Simulation summary

Calculations on Sc3In2Al3N8 [C2/m] (C2/m order with 67% unlike pairs) with LDA (remark: doubtful: it includes the strain energy of another functional's geometry) yield an energy relative to the C2/m order with 33% unlike pairs of 12.53 meV/atom.
With PBE, we obtain for monoclinic HfMo2N3 [Cm, monoclinic] (remark: doubtful: it includes the strain energy of another functional's geometry) an energy relative to the C2/m order with 33% unlike pairs of -33.23 meV/atom.
With HSE06, we obtain for monoclinic ordered Hf0.5Zr0.5S2 [C2/m, monoclinic] (C2/m chemical order, 67% hetero-pairs) (remark: doubtful: it includes the strain energy of another functional's geometry) an energy relative to the C2/m order with 33% unlike pairs of 0.296 meV/atom.